Fm-3m NdS(100) on I4/mcm Ba3TiS5(001); r2SCAN+rVV10; smallest cross-interface atomic separation 2.71 Å; interface dipole 0.54 eV
Cu2GeTe3(121)/NdPt2(111); r2SCAN+rVV10; smallest cross-interface atomic separation 2.40 Å
TiSi2(010) (Cmcm)/BiGaO3(100); r2SCAN+rVV10; smallest cross-interface atomic separation 1.78 Å; interface dipole 0.13 eV
Im-3m Li(100) on I41/a CaZnF4(001); r2SCAN+rVV10; smallest cross-interface atomic separation 1.78 Å; interface dipole -0.29 eV